Simulation summary

Q: What does r2SCAN give for C replacing N (C_{N}) in In5N2As3 (#8) (1 of 6 replaced)?
A: The electronic density of states near the Fermi level (within about 0.4 eV) is 0.162 states/eV per atom.

Q: What does r2SCAN-L give for Mo2TiSi3Ge3 (#5)?
A: The electronic density of states near the Fermi level (within about 0.4 eV) is 0.365 states/eV per atom.

Task: estimate the GAM result for Ba replacing Nb (Ba_{Nb}) in NbO (#221) (1 of 12 replaced).
Answer: electronic density of states near the Fermi level (within about 0.4 eV) 0.363 states/eV per atom

Q: What does HSE06 give for a neutral O vacancy (site 4 of 4) in AgSO4 (P-1) (36-atom cell)?
A: The electronic density of states near the Fermi level (within about 0.4 eV) is 0.212 states/eV per atom.